Computed values

formula & symmetry & theory & result \\
\hline
LiAcW₂O₈ & P-1 & r2SCAN meta-GGA & volume per atom 14.0 Å³/atom \\
Y4Ga6Al7 & Im-3m & r2SCAN meta-GGA & CIELAB lightness L* 87; a* value 0.00; b* value 2; CIELAB chroma C* 2 \\
Hf₄Ni₂SbAs & Pm & r2SCAN meta-GGA & interband imaginary permittivity ε″ at 0.5 eV 54; interband imaginary permittivity ε″ at 0.75 eV 48; interband imaginary permittivity ε″ at 1 eV 31; interband imaginary permittivity ε″ at 1.25 eV 21; interband imaginary permittivity ε″ at 1.5 eV 16; interband imaginary permittivity ε″ at 2 eV 14 \\
Y₁₂Ni₆Zn & Im-3 & r2SCAN meta-GGA & d ln μ/d ln V of the magnetic moment μ 6.14; inverse volume compressibility 56.2 GPa \\